Computed values

PET-OMat-S (machine-learned potential) run on rhombohedral TlGeI3 (space group R-3, #148) finished: shear modulus (Hill average) = 3.06 GPa, Young's modulus (Hill average) = 7.79 GPa, elastic constant C11 = 7.29 GPa, elastic constant C12 = 3.38 GPa, elastic constant C13 = 4.92 GPa, elastic constant C33 = 13.17 GPa